First-principles data

## amorphous In-Zn mixed oxide with a molar In-to-Zn ratio of 1:1, O atom (bonded to 3 In and 1 Zn; 3.32 Å from the defect) at interstitial H (charge +1; as a hydroxyl; nearest metals In at 2.6 Å, In at 2.7 Å, In at 2.7 Å, In at 2.8 Å and In at 2.9 Å)
r2SCAN results
remark: not checked against measurements; a learned potential made the glass; without the cell's charged background, about 0.2 eV higher per unit of positive charge; with the core hole its sign may differ
initial-state oxygen 1s core-electron binding energy minus its mean value in the film without defects: 0.56 eV
initial-state oxygen 1s core-electron binding energy minus that of the same atom without the defect: 0.09 eV

## the aqueous cleavage of the Si-N bond of Si(OH)3-NH2 (a cluster model of silicon nitride) by HF2⁻, no further explicit waters, etchant at 1 mol/L, associative path
r2SCAN-D4/SMD//B3LYP-D4 results
remark: this method missed its lab check; with so few waters the separated reactants lie too high, so the etchant seems too reactive
Gibbs free energy of association of the separated reactants into the reactant complex at 25 °C: -9.8 kJ/mol
relative Gibbs energy of TS1 (Si-F formation, 25 °C, separated reactants taken as zero): 34.2 kJ/mol
G(first intermediate, adduct) − G(separated reactants) at 25 °C: 8.8 kJ/mol
ΔG of TS2 vs. separated reactants (H transfer, 25 °C): 47.5 kJ/mol
ΔG(separated reactants → adduct Int2) at 25 °C: -21.3 kJ/mol
relative Gibbs energy of TS3 (Si-N scission, 25 °C, separated reactants = 0): -11.3 kJ/mol

## rhodium aluminide (RhAl) (Pm-3m), vacancy-assisted Pt migration, Rh-site species + V_Rh pair, chemical-potential range cut off by elemental precipitation or spontaneous vacancies, stability against other compounds not imposed
optB86b-vdW on r2SCAN geometries results
remark: the same calculation in r2SCAN missed its lab check; an upper bound; diffusion in real samples may be far faster
activation energy of diffusion with equilibrium vacancies, Rh-rich: 4.90 eV
activation energy of diffusion with equilibrium vacancies, Al-rich: 3.17 eV

## wurtzite gallium nitride, Zn substitutional on Ga complexed with a Mg substitutional on Ga, spin magnetic moments of 1 and 0 μB in charge states -1 and -2, respectively
HSE06 results
remark: the pair isn't bound at some charges
generalized coordinate change ΔQ, charge states -1/-2: 1.49 amu^½ Å
maximum atomic displacement between charge states -1 and -2: 0.10 Å

## bare TiN(100) + 22.4 O/nm², recoil ejection of O from the surface, 9.905 eV O recoil perpendicular to and away from the surface, outermost site, 2 O–Ti surface bonds, cell area 0.71 nm², 0 K, one run
r2SCAN molecular dynamics results
F_restoring on O at t = 5.1 fs: 6.16 eV/Å
F_restoring on O at t = 11.27 fs: 6.07 eV/Å
F_restoring on O at t = 18.16 fs: 2.68 eV/Å
F_restoring on O at t = 28.89 fs: 1.56 eV/Å
F_restoring on O at t = 42.97 fs: 0.80 eV/Å
F_restoring on O at t = 59.72 fs: 0.42 eV/Å

## gaseous Mo(CO)5(NMe3), name: pentacarbonyl(trimethylamine)molybdenum
ωB97X-D3(BJ) results
largest angle subtended at Mo by C and N: 178 deg

## 2-atom platinum nucleus on the clean InP(110) surface, lowest-energy structure found, surface reactions included
rev-vdW-DF2 results
remark: the same calculation in r2SCAN+rVV10 missed its lab check; may include a change of the surface itself; an atom lies within the surface; it reacts with the surface, and a lower structure may well be missing; the program warned about an electronic state
binding energy per atom relative to free atoms (positive = bound): 5.75 eV

## WC (P-6m2), Pt migration by the vacancy mechanism, on W's site, paired with a vacancy of W, rich limits set by the pure elements or spontaneous vacancies, ignoring other compounds
r2SCAN results
remark: this method missed its lab check; diffusion in real samples may be far faster
activation energy of diffusion with equilibrium vacancies, W-rich: 9.65 eV
activation energy of diffusion with equilibrium vacancies, C-rich: 9.19 eV

## single Au atom adsorbed at the B step edge (triangular microfacet) of Al(111)
transition-state theory on r2SCAN+rVV10 results
remark: this method missed its lab check on barriers
Γ_hop per path on the terrace at 25 °C: 2.3e+10 s⁻¹
Γ_hop per path on the terrace at 100 °C: 5.2e+10 s⁻¹

## hydroxylated hexagonal La2O3(0001) with a surface OH concentration of 10.0 × 10¹⁴ cm⁻², Cl atom (bonded to Mo, and to La of the surface; accepting 2 H bonds from O) of intact adsorbed MoO2Cl2, surface coverage 0.83 nm⁻²
r2SCAN ΔSCF on r2SCAN+rVV10 geometries results
remark: not checked against measurements; one of several forms of this termination; the surface is metastable, as it has a lower form; partly dissociated, with a bond stretched by over 18%; a bond of the surface opens
Cl 2p3/2 BE shift, initial-state part (reference: Cl bonded to Mo in gas-phase MoO2Cl2): -3.54 eV

## SiHCl3* on NiSi2(111) (Si-terminated) with 8.7 Cl per nm² pre-adsorbed, in-plane cell area 1.15 nm²
RPBE//rev-vdW-DF2 results
remark: the same calculation in rev-vdW-DF2 missed its lab check on clean surfaces; the surface itself rearranges
ΔE_ads (negative for stable adsorption): 0.20 eV
adsorption energy penalty vs. the clean surface (positive = weaker binding): -0.03 eV

## CuAu-ordered GaAlAs2 (P-4m2), Nb substitutional on Al, ordered phase of the alloy
r2SCAN results
net atomic charge of Nb from Bader analysis, defect charge state +2: 1.47 e
net atomic charge of Nb from Bader analysis, defect charge state +1: 1.37 e
net atomic charge of Nb from Bader analysis, defect charge state 0: 1.23 e

## Al/Ta co-doped orthorhombic Pbcn HfO2 with 6.25% Al and 6.25% Ta on the cation sites, film constrained in plane to the (001) net of the polar phase, biaxially strained by 0%, own lowest-energy orientation, alloy modeled by one Hf28Al2Ta2O64 SQS
PBEsol results
remark: not checked against measurements
smallest of the three pseudocubic lattice parameters: 4.981 Å
intermediate pseudocubic lattice parameter: 5.230 Å
longest pseudocubic lattice parameter: 5.572 Å

## reduction of aqueous [Sn(C6H6O7)(OH)2(H2O)2] by 2 electrons to give [Sn(C6H4O7)(H2O)]²⁻ and 3 H2O, ligand, in any protonation state: citrate
ωB97M-V/SMD//B3LYP-D4 with no outer waters and a literature proton hydration energy results
remark: this method missed its lab check; the method's mean absolute error on like measurements is 0.49 V
standard reduction potential E° versus the standard hydrogen electrode: 0.22 V

## amorphous In-Ga-Zn oxide (In:Ga:Zn = 2:1:2), Ga atom (bonded to 4 O; 3.81 Å from the defect) at an O vacancy (charge 0; the missing O was bonded to 3 In and 1 Zn; nearest metals In at 1.7 Å, Zn at 1.8 Å, In at 2.1 Å, In at 2.6 Å and Zn at 3.5 Å)
r2SCAN results
remark: such values missed their lab check; a learned potential made the glass
⁷¹Ga QCC (C_Q): -16.3 MHz
asymmetry parameter η of the electric field gradient tensor: 0.85

## hydroxylated anatase TiO2(001) at a terminal OH coverage of 4.7 nm⁻², surface Ti atom (bonded to 5 O, and to F of the adsorbate; 1.7 Å below the adsorbate-free surface's top heavy atom; Ti-O 1.75 to 2.14 Å, Ti-adsorbate F 2.03 Å) beside intact adsorbed MoF6, surface coverage 0.78 nm⁻²
HSE06 ΔSCF on r2SCAN+rVV10 geometries results
remark: its lab check passed, but had no case like this; the real surface's full reconstruction is left out; at best metastable, as a reacted form is lower; less sure for a transition metal in a compound
Ti 2p3/2 core-level shift with respect to the substrate line: 0.01 eV